r²SCAN+rVV10//rev-vdW-DF2 run on dissociation step *CNH → *NH + *C on the Si-terminated (111) facet of NiSi2 (remark: not checked against measurements) finished: energy of reaction with all species adsorbed separately = 1.31 eV
HSE06 run on V_O in amorphous Ga-Zn-O (Ga:Zn = 1:2 at. ratio) (remark: a learned potential made the glass; not checked against measurements; the RPA puts such levels lower in energy) finished: standard deviation over samples of the +2/0 transition level, between each charge's most stable site = 0.17 eV
transition-state theory on RPBE with r²SCAN+rVV10's prefactor run on single Ru adatom on Ru(0001), with a full layer of H in fcc hollows (remark: the same calculation in r2SCAN+rVV10 missed its lab check on barriers; the adatom is metastable, as it's lower once it enters or rearranges the surface; it has partly or wholly broken a bond of the surface; functionals disagree on its spin) finished: per-path rate constant for hopping in the lowest-barrier direction at 25 °C = 500000 s⁻¹, per-path rate constant for hopping in the lowest-barrier direction at 100 °C = 1e+07 s⁻¹, per-path rate constant for hopping in the lowest-barrier direction at 250 °C = 3.3e+08 s⁻¹, per-path rate constant for hopping in the lowest-barrier direction at 400 °C = 2.3e+09 s⁻¹
PBEsol run on La3MgBi5 [P63/mcm, no. 193], r2SCAN structure (remark: without dispersion, so weakly bound layers or chains may lie too far apart) finished: average Fermi velocity = 4.11 ×10⁵ m/s
ωB97M-V//ωB97X-D3(BJ) run on gas-phase dissociation ScHEt2⁺ → ScHEt⁺ + C2H5 (remark: not checked against measurements) finished: dissociation energy at 0 K = 1.13 eV
PBEsol (partly with r²SCAN force constants) + T-matrix and Boltzmann transport run on cubic boron arsenide [F-43m, no. 216], P on the B site, charge +1, 1 unpaired electron, no free-carrier scattering, 1e20 defects/cm³ (remark: the same calculation in r2SCAN missed its lab check on dopants that give free carriers; leaves out scattering by the defect's spin or reorientation; rough, as its electronic state depends on the k-points) finished: lattice thermal conductivity at 300 K with a boundary scattering length of 20 nm = 18.0 W/m·K, lattice thermal conductivity at 300 K with a boundary scattering length of 100 nm = 45.5 W/m·K, lattice thermal conductivity at 300 K with a boundary scattering length of 1000 nm = 82.3 W/m·K
r2SCAN run on monoclinic HfO2 [P21/c], La on Hf's site next to a vacancy of O, charge +1, on the O site with 3 Hf at 2.04 to 2.14 Å (remark: such values missed their lab check) finished: initial-state O 1s BE shift vs. pristine bulk (one atom, 4.7 Å from defect center) = 0.41 eV, initial-state O 1s BE shift vs. pristine bulk (one atom, 5.0 Å from defect center) = 0.72 eV
PBEsol run on bcc Mo Σ9 (114)[1-10] symmetrical tilt grain boundary containing Mg, 1.19 solute atoms per nm² (remark: the same calculation in r2SCAN missed its lab check) finished: most negative segregation energy among the sites, from the most stable site in bulk Mo (negative = attractive) = -1.06 eV
LAK on r²SCAN geometries run on amorphous In-Ga-Zn oxide (In:Ga:Zn = 1:2:1), H atom (of a hydroxyl; nearest O at 0.972 and 2.36 Å; its O has In at 2.17 Å (which has 6 O), In at 2.21 Å (6 O), In at 2.63 Å (5 O)) at an O vacancy holding two H (charge +2; as one H on metal and a hydroxyl; the missing O was bonded to 2 In, 1 Ga and 1 Zn; nearest metals Zn at 2.0 Å, Ga at 2.1 Å, In at 2.5 Å, In at 2.9 Å and Ga at 3.2 Å) (remark: such values missed their lab check, which had only other elements; a learned potential made the glass) finished: ²H quadrupolar coupling constant (C_Q) = 0.283 MHz, EFG asymmetry parameter η = 0.02
HSE06 run on wurtzite AlN with 4.17% Li and 4.17% Ta on the cation sublattice, stress-free, one quasi-random Al44Li2Ta2N48 cell, single domain (remark: not checked against measurements) finished: elastic stiffness C11 = 373 GPa, elastic stiffness C12 = 137 GPa, elastic stiffness C13 = 111 GPa, elastic stiffness C33 = 324 GPa, elastic stiffness C44 = 114 GPa
r²SCAN with semicore states run on amorphous InGaZnO4 of low density (5.53 g/cm³), O atom (bonded to 3 Ga at 1.84 to 1.95 Å), defect-free, quenched sample 1 (remark: such values missed their lab check; a learned potential made the glass) finished: ¹⁷O QCC (C_Q) = 6.12 MHz
transition-state theory on optB88-vdW//r²SCAN+rVV10 run on Si0.5Ge0.5(100)-(2×1), with one H on each dimer atom, reaction Ru(tmm)(CO)3 → Ru(tmm)(CO)2* + CO (Ru(tmm)(CO)3 = tricarbonyl(trimethylenemethane)ruthenium), 1.22 nm² cell, gas at 10 Pa (remark: r2SCAN+rVV10 missed its lab check on sticking probabilities; one random arrangement of the alloy; with estimated vibrations) finished: common logarithm of the net per-site reaction rate in s⁻¹ at 150 °C, competition from other reactions ignored = -16.0, common logarithm of the net per-site reaction rate in s⁻¹ at 250 °C, competition from other reactions ignored = -13.1, common logarithm of the net per-site reaction rate in s⁻¹ at 350 °C, competition from other reactions ignored = -11.1, common logarithm of the net per-site reaction rate in s⁻¹ at 450 °C, competition from other reactions ignored = -9.6
r²SCAN+rVV10 run on Ge(100)-(2×1) with one H on each dimer atom and adsorbed Cl2, coverage 0.78 per nm², intact (remark: at best metastable, as a reacted form is lower in r2SCAN+rVV10) finished: Bader net charge on the adsorbed molecule or its fragments = -0.19 e, adsorption-induced change in vacuum level, ΔE_vac = 0.33 eV
r²SCAN + dilute-defect thermodynamics run on Al3Ni [Pnma, no. 62], 0.2 at.% excess Al (remark: this method missed its lab check on diffusion in compounds; a lower path may exist) finished: c-axis effective activation energy for diffusion mediated by Ni vacancies at 300 °C, E_f + Em = 2.72 eV, effective activation energy for diffusion along c via the Al antisite-vacancy pair at 300 °C (formation + migration) = 3.06 eV, effective activation energy for diffusion along c via the Ni antisite-vacancy pair at 300 °C (formation + migration) = 5.55 eV
r²SCAN+rVV10 run on H-covered Si(110), reaction Ge2H6(g) + H* → GeH3* + GeH4(g) (exchange with a surface group; the molecule's Ge atom gives one of its own H atoms to the leaving group, and takes the surface's) at a surface Si atom, 1.25 nm² cell finished: Ge-Si bond length of the newly formed bond in the product = 2.39 Å, Ge-H bond length of the newly formed bond in the product = 1.52 Å
r²SCAN-D4/SMD//B3LYP-D4 run on the aqueous oxidation of the Ge-H bond of Ge(SiH3)F2-H (a cluster model of SiGe) by HO2⁻, 3 further explicit waters, etchant at 1 mol/L, an alternative to the lowest path found, multistep oxidation (remark: this method missed its lab check; ωB97M-V's barriers for Ge and SiGe are far above those from measured etch rates) finished: maximum Gibbs energy rise from the reactants or any minimum to a later transition state at 25 °C = 66.7 kJ/mol
CCSD(T)//ωB97X-D3(BJ) run on gas-phase dissociative ionization e⁻ + Me2NNH2 → CH3N(CH2)NH2⁺ + H + 2 e⁻, parent molecule: 1,1-dimethylhydrazine finished: thermochemical reaction threshold ΔE(0 K) = 9.51 eV
transition-state theory on rev-vdW-DF2//r²SCAN+rVV10 run on clean W(110), WCl5 adsorbed on a full inhibitor layer of aniline (bound by aniline → C6H6N* + ½ H2; 2.0 per nm²), less one molecule per cell,, 1.48 nm² cell, gas at 10 Pa (remark: not checked against measurements; with estimated vibrations) finished: log10 θ_mol,eq (fractional, non-reactive) at 400 °C = 0.0
ωB97M-V//r²SCAN+rVV10 run on iPrOH adsorbed on amorphous SiO2 with 4.1 Si-CH3 per nm², coverage 0.69 per nm², intact (remark: not checked against measurements; one small patch, and a learned potential made the glass) finished: adsorption energy (negative if bound) = -0.57 eV
ωB97M-V/C-PCM//B3LYP-D4 run on Si-O scission by HF with H3O⁺ (aqueous, HSQ cluster model SiH(OH)2-OSiH3), 3 further explicit waters, etchant at 1 mol/L, its parts already together, an alternative to the lowest path found, associative path (remark: this method missed its lab check) finished: maximum Gibbs energy rise from the reactants or any minimum to a later transition state at 25 °C = 68.2 kJ/mol
r2SCAN run on Sc-doped GaN in the planar-constrained layered hexagonal phase (41.7% cation substitution, dopants sequentially filling neighboring (0001) planes), stress-free, Ga28Sc20N48 cell finished: a-axis length = 3.535 Å, c lattice parameter = 4.424 Å
PBEsol run on CoSi2, (223) surface, fluorite structure, unreconstructed, terrace ending in a whole Si-Co-Si layer, vicinal to (111), lowest-energy edge termination in PBEsol at midway chemical potentials, whose least coordinated atom is Si with 5 neighbours, with 1 more Si atom per period than the crystal and its terraces would have (remark: not checked against measurements) finished: work function = 4.97 eV
harmonic transition-state theory on r²SCAN+rVV10//rev-vdW-DF2 run on the reaction CHCHCHCCHO* → CHCHCHCCO* + H* on Cu(111) (remark: the same calculation in rev-vdW-DF2 missed its lab check on barriers) finished: log10 k_fwd (s⁻¹) at 200 °C = 4.9, log10 k_fwd (s⁻¹) at 300 °C = 6.4, log10 k_fwd (s⁻¹) at 400 °C = 7.6, base-10 logarithm of the per-site reverse rate constant in s⁻¹ at 300 °C and unit coverages = 7.7
PBEsol on rescaled r²SCAN geometries run on Al (aluminum) [Fm-3m, no. 225], decohesion at a (111) layer of calcium atoms substituting for aluminum, 3.63 Ca per nm² or 1 per 4 primitive cells of the plane, neutral cell, cut between atomic planes 2.30 Å apart (remark: not checked against measurements) finished: ideal work of separation to form two relaxed surfaces = 1.427 J/m²